Simulation summary

Within r2SCAN meta-GGA, the (11-20) surface of β-USi2 (P6/mmm) (6.0 Å film) is found to have a magnetic moment per atom of 0.82 μB per atom.
A neutral V_{Ga} center (9-fold site) in monoclinic La2ZnGa2 (C2/m) (30-atom simulation cell, with respect to the elemental phases) was studied in DFT (PBEsol), where its E_form equals 1.96 eV.
A neutral As-on-Se antisite in Sc2AsSe (P4/mmm) (32-atom cell) was studied in r2SCAN meta-GGA, where its mean outward NN displacement Δr around the defect equals -0.055 angstrom and its largest host-atom relaxation distance equals 0.060 angstrom.
the tetragonal RuPt2Ni2Al5 (110) surface (P4mm) (film 4.2 angstroms in thickness) was studied in PBEsol+DMFT, where its largest paramagnetic-state d-shell local moment at long times equals 0.166 μB, its instantaneous d-shell moment (maximum over sites) equals 1.415 μB and its m*/m_band equals 1.161.
A (001) film of CaSn2Te3 (about 13 Å thick ({110} on the underlying cubic axes), with S for the outermost Te) was studied in HISS, where its computed Eg equals 1.22 eV.
Within HSEsol, rhombohedral CoAuSn4 (R-3m) is found to have a D(E) averaged from about 0.2 eV below to about 0.2 eV above EF of 0.348 states/eV per atom.
A neutral H_{i} center in rhombohedral TiNb3C2N2 (R3m) (32 atoms/cell) was studied in DFT (PBEsol), where its D(E) averaged from about 0.4 eV below to about 0.4 eV above EF equals 0.328 states/eV per atom.
A neutral Ta_{Al} center in cubic Ba2AlTaO6 (Fm-3m) (40-atom simulation cell, with respect to the elemental phases) was studied in r2SCAN+D3(BJ), where its E_form equals 2.48 eV.
Within r2SCAN meta-GGA, a (10-10) film of Sc2FeCo3 (about 8 Å thick (on the ordered crystal's own axes)) is found to have a magnetic moment per atom of 1.00 μB per atom.
Within SevenNet-l3i5 (machine-learned potential), monoclinic Hf3CuGa3 (C2/m) is found to have a compression modulus of 124 GPa.
the tetragonal KNaNbOF5 (100) surface (P4/nmm) (film 11.9 angstroms in thickness) was studied in r2SCAN meta-GGA, where its ionization potential (IP) equals 8.39 eV.
monoclinic ordered PbS0.2Se0.4Te0.4 (C2/m) was studied in HSEsol (remark: doubtful), where its CBM effective mass equals 0.16 mₑ.
Within DFT (PBEsol), a Se_{S} center in trigonal La3Bi2S (P-3m1) (1/4 substitution) is found to have a ΔE_sub of 0.26 eV.
Within rVV10, a sheet of Cr3CoTe8 (C2/m) (1 layer) is found to have a workfunction of 5.24 eV.
Within rVV10, an As_{Te} center in hexagonal ordered In0.5Ga0.5S0.5Te0.5 (P-6m2) (1/8 substitution) (remark: doubtful) is found to have a total spin moment per cell of 0.221 μB and a maximum spin magnetic moment on a single atom of 0.049 μB.
Within PET-OMAD-S+D3(BJ) (machine-learned potential), an In_{Cd} center (next to 3 S and 1 Se) in rhombohedral ordered Cd0.4Zn0.6S0.2Se0.8 (R3m) (1/8 substitution) is found to have a ΔE_sub of 0.43 eV.